Simulation summary

crystal & symmetry & system & functional & remark & result \\
\hline
In (indium) & #166 & - & vdW-DF-C09 & doubtful & mean Fermi velocity 11.09 10⁵ m/s \\
SnAu & #187 & using the AuAl cell parameters & hybrid DFT (HSE06) & doubtful & mean Fermi velocity 11.37 10⁵ m/s \\
Cu3Au-type CdPt3 & - & - & SCAN & doubtful & mean Fermi velocity 4.218 10⁵ m/s \\
PdSrBaSi & #160 & - & hybrid DFT (HSE06) & doubtful & mean Fermi velocity 3.460 10⁵ m/s \\
ZrTi & #51 & - & DFT-PBEsol & doubtful & mean Fermi velocity 2.505 10⁵ m/s \\
CuMgSr2 & #99 & using the Sr2MgAg cell parameters & r²SCAN+SOC & doubtful & mean Fermi velocity 4.911 10⁵ m/s \\
Ag2YSr & #123 & using the SrCaAg2 cell parameters & TPSS & - & mean Fermi velocity 4.182 10⁵ m/s \\
GaYCaSi & #38 & - & DFT (LDA) & doubtful & mean Fermi velocity 2.743 10⁵ m/s \\
TiWTa2 & #225 & - & LDA+SOC & doubtful & mean Fermi velocity 4.682 10⁵ m/s \\
ErRbTe2 & #166 & using the KErTe2 cell parameters & DFT (r2SCAN) & - & mean Fermi velocity 0.754 10⁵ m/s; spin polarisation near the Fermi level -83.70 %; largest spin moment on one atom 2.699 μB \\
Ni3V & #139 & using the TaNi3 cell parameters & OFR2 & - & mean Fermi velocity 2.522 10⁵ m/s; largest spin moment on one atom 0.000 μB \\
GaNb & #63 & ε_biax = -1.5% in the (010) plane & DFT-PBEsol & - & mean Fermi velocity 4.649 10⁵ m/s; energy relative to the unstrained cell 7.743 meV/atom; mean in-plane stress, positive in tension -5.167 GPa \\
CrS (chromium(II) sulfide) & #194 & - & LDA (VWN) & not the ground state; doubtful & mean Fermi velocity 3.192 10⁵ m/s \\
SnInAu2 & #160 & - & DFT-PBEsol & doubtful & mean Fermi velocity 10.46 10⁵ m/s \\
1T-silicon ditelluride & #164 & +2% [11-20] uniaxial strain, lateral dimensions fixed & BEEF-vdW & - & mean Fermi velocity 4.793 10⁵ m/s; energy relative to the unstrained cell 2.411 meV/atom; uniaxial stress, positive in tension 1.298 GPa \\
MgLi & #187 & - & OFR2 & doubtful & mean Fermi velocity 8.286 10⁵ m/s \\
CuLaAs2 & #166 & - & optB88-vdW & doubtful & mean Fermi velocity 5.150 10⁵ m/s \\
L12 Pt3Cr & - & ε_biax = -0.75% in the (001) plane & LAK & doubtful & mean Fermi velocity 2.980 10⁵ m/s \\
Al2LaMg & #123 & - & DFT-PBEsol & doubtful & mean Fermi velocity 4.926 10⁵ m/s \\
LaInSiSn & Pmmm & on the lattice of LaInGaSn & DFT (r2SCAN) & doubtful & mean Fermi velocity 7.390 10⁵ m/s \\
InAs (indium arsenide) & #129 & - & vdW-DF-cx & - & mean Fermi velocity 5.198 10⁵ m/s \\
AlAg3 & #65 & using the Zn3Al cell parameters & DFT (r2SCAN) & doubtful & mean Fermi velocity 10.60 10⁵ m/s \\
L10 FeNi & - & ε_biax = +1.5% in the (110) plane & DFT (r2SCAN) & doubtful & mean Fermi velocity 5.028 10⁵ m/s \\
Hf2SiGe & #38 & - & PBEsol+SOC & doubtful & mean Fermi velocity 4.384 10⁵ m/s \\
PdRhLa2 & #123 & - & hybrid DFT (HSE06) & doubtful & mean Fermi velocity 5.242 10⁵ m/s \\
InCuSn2 & #123 & - & DFT (LDA) & doubtful & mean Fermi velocity 10.42 10⁵ m/s \\
Zn2RuZr & #123 & using the ZrRuAu2 cell parameters & hybrid DFT (HSE06) & doubtful & mean Fermi velocity 5.047 10⁵ m/s \\
AuInSb2 & P4/mmm & - & DFT-PBEsol & doubtful & mean Fermi velocity 7.848 10⁵ m/s \\
AgPtZn2 & #123 & - & DFT (r2SCAN) & doubtful & mean Fermi velocity 11.02 10⁵ m/s \\
Pd2TiCa & #123 & using the CaTiNi2 cell parameters & DFT (LDA) & doubtful & mean Fermi velocity 2.830 10⁵ m/s \\
In3Ge & #139 & - & DFT (LDA) & - & mean Fermi velocity 11.01 10⁵ m/s \\
NiAs-type scandium monotelluride & #194 & - & hybrid DFT (HSE06) & doubtful & mean Fermi velocity 4.533 10⁵ m/s \\